Calculated properties

HSE gives monoclinic TlBa$_{2}$ReN$_{4}$ in P2$_{1}$/m, no. 11 a computed smallest valence-to-conduction band separation at the same k-point of 3.13 eV, a computed band-gap energy (incl. SOC) of 2.67 eV and a computed smallest direct gap including spin–orbit coupling (SOC) of 2.97 eV.
r2SCAN+rVV10 shifted to the HSE06 gap predicts that monoclinic C$_{17}$H$_{13}$N$_{3}$OS in P2$_{1}$/m, no. 11 has an index of refraction for b-polarized light (589 nm) of 1.57, an index of refraction at 589 nm along a principal axis tilted 19° from a of 2.21 and a n (λ = 589 nm, E at 31° to c) of 2.29.
r2SCAN+rVV10 predicts that tetragonal K$_{4}$TlCl$_{5}$ in I4/m, no. 87 has an ab-plane hole mass of 33 m₀ and a hole effective mass along c of 0.34 m₀.
r²SCAN gives trigonal Y$_{3}$Al$_{4}$Si$_{6}$ in P$\bar{3}$m1, no. 164 a distance between nearest silicon atoms of 2.39 Å, a first-neighbor distance r(Al–Si) of 2.48 Å and a first-neighbor distance r(Y–Si) of 2.95 Å.
r²SCAN predicts that monoclinic Ta$_{2}$Cr$_{4}$C$_{3}$As$_{3}$ in C2/c, no. 15 has an average volume of tantalum atoms by Bader partitioning of 12.0 Å3, an average volume of chromium atoms by Bader partitioning of 9.3 Å3, an average volume of carbon atoms by Bader partitioning of 11.7 Å3 and an average volume of arsenic atoms by Bader partitioning of 19.4 Å3.
r²SCAN predicts that Ag3O4 in P21/c has a 4d orbital population per Ag atom (occupied states) of 9.2, an Ag 4d-band center vs. E$_{F}$ (occupied states) of -4.49 eV, a 2p orbital population per O atom (occupied states) of 4.9 and an O 2p-band center vs. E$_{F}$ (occupied states) of -3.80 eV.
r²SCAN predicts that monoclinic Sr$_{2}$AsN$_{2}$ in C2/m, no. 12 has a B$_{0}$ of 33 GPa.
r2SCAN+rVV10 gives tetragonal Bi$_{2}$Cu$_{2}$InO$_{4}$S$_{2}$ in I4/mmm, no. 139 a V$_{zz}$(Bi) of -29.0 ×10²¹ V/m², a Bi quadrupolar asymmetry parameter η$_{Q}$ of 0.00, a Bi quadrupolar coupling constant C$_{Q}$ (absolute value) of 296 MHz, a highest nuclear quadrupole resonance frequency of bismuth of 49.3 MHz, a V$_{zz}$(Cu) of 3.13 ×10²¹ V/m² and a Cu quadrupolar asymmetry parameter η$_{Q}$ of 0.00.
r2SCAN+rVV10 gives tetragonal Cs$_{4}$Ca$_{3}$Cl$_{10}$ in I4/mmm, no. 139 a conduction-band density-of-states effective mass of 0.55 m₀, an effective density of states in the conduction band at 300 K of 1e+19 per cm³, a gap to the next-higher conduction band of 0.11 eV, a hole effective mass of 5.5 m₀, a m*$_{DOS}$,h of 8.4 m₀ and an effective density of states for holes at T = 300 K of 6.2e+20 per cm³.
r2SCAN+rVV10 gives monoclinic C$_{7}$H$_{9}$BrCuN in C2/c, no. 15 an average volume of nitrogen atoms by Bader partitioning of 13.0 Å3, an average volume of hydrogen atoms by Bader partitioning of 6.6 Å3, an average volume of copper atoms by Bader partitioning of 14.4 Å3, an average volume of carbon atoms by Bader partitioning of 9.8 Å3 and an average volume of bromine atoms by Bader partitioning of 33.5 Å3.
r2SCAN+rVV10 predicts that monoclinic C$_{10}$H$_{12}$As$_{2}$Cl$_{4}$O$_{2}$S$_{2}$ in P2$_{1}$/c, no. 14 has a ΔH$_{f}$ of -0.30 eV atom⁻¹.
r²SCAN gives the 99Ru Mössbauer spectrum of HfRuZn11 in C2/m a Ru isomer shift relative to Ru metal of -0.43 mm/s, a ruthenium nuclear quadrupole coupling e²Qq of 0.23 mm/s, a V$_{zz}$(Ru) of 2.95 ×10²¹ V/m² and a Ru quadrupolar asymmetry parameter η$_{Q}$ of 0.32.
r²SCAN predicts that Ti3Rh2Pd3 in P-62m has a plasma frequency ω$_{p}$ of 3.14 eV, a root-mean-square Fermi velocity of 2.52 ×10⁵ m/s, a product of electrical resistivity ρ and carrier mean free path λ of 15.1 ×10⁻¹⁶ Ω m², an ω$_{p}$,min of 2.27 eV, a highest plasma frequency ω$_{p}$ in any direction of 4.39 eV and a ρλ product along the best axis of 9.64 ×10⁻¹⁶ Ω m².
HSE gives hexagonal BaAgBi in P$\bar{6}$m2, no. 187 a computed band gap E$_{g}$ of 0.00 eV.
r²SCAN gives monoclinic CaSbF$_{5}$ in Cc, no. 9 a computed band gap E$_{g}$ of 5.18 eV.
HSE predicts that orthorhombic Cs$_{2}$AgF$_{4}$ in Cmce, no. 64 has a computed smallest valence-to-conduction band separation at the same k-point of 2.88 eV.
r2SCAN+rVV10 gives orthorhombic KBeScTe$_{3}$ in Cmcm, no. 63 an average volume of potassium atoms by Bader partitioning of 22.0 Å3, an average volume of beryllium atoms by Bader partitioning of 3.3 Å3, an average volume of scandium atoms by Bader partitioning of 11.6 Å3 and an average volume of tellurium atoms by Bader partitioning of 46.3 Å3.
r2SCAN+rVV10 gives triclinic C$_{6}$H$_{18}$MnN$_{4}$Se$_{3}$Sn in P$\bar{1}$, no. 2 a 2p orbital population per N atom (occupied states) of 3.8, a centroid of the occupied N 2p PDOS (E$_{VBM}$ = 0) of -6.16 eV, a 1s orbital population per H atom (occupied states) of 0.6, a centroid of the occupied H 1s PDOS (E$_{VBM}$ = 0) of -6.64 eV, a 3d orbital population per Mn atom (occupied states) of 5.2 and a centroid of the occupied Mn 3d PDOS (E$_{VBM}$ = 0) of -2.25 eV.
r²SCAN predicts that tetragonal LaCoRuP$_{2}$ in I$\bar{4}$m2, no. 119 has a shear modulus of 67.2 GPa, a modulus of elasticity of 173 GPa, a Poisson ratio of 0.28, a volumetric mass density of 7.08 g/cc, a bulk modulus of 127 GPa and a universal anisotropy factor A$_{U}$ of 0.94.
r2SCAN+rVV10 shifted to the HSE06 gap predicts that trigonal Sc$_{2}$H$_{2}$BrCl$_{3}$ in P3m1, no. 156 has a refractive index in the long-wavelength limit of 2.15, a high-frequency dielectric constant of 4.62, a n at 589 nm of 2.23, a zero-frequency electronic birefringence Δn(0) of 0.149, a Δn(589 nm) of 0.186 and an Abbe number of 19.
r²SCAN predicts that orthorhombic YRh$_{6}$Ga$_{5}$ in Cmmm, no. 65 has a reflectivity (450 nm) of 48 %, a reflectivity (550 nm) of 47 %, a reflectivity (633 nm) of 46 % and a reflectivity (650 nm) of 47 %.
r²SCAN predicts that cubic Ni$_{3}$PtN in Pm$\bar{3}$m, no. 221 has a magnetic moment of 0.31 Bohr magnetons per atom.
r²SCAN gives Sr2Pd4Sb3As in P-4m2 a density of states at the Fermi level with spin-orbit coupling of 0.43 per eV per atom.
r²SCAN gives Fe2Pt8Ag in C2/m an average Bader charge of Fe of 0.99 e, an average Bader charge of Pt of -0.28 e and an average Bader charge of Ag of 0.29 e.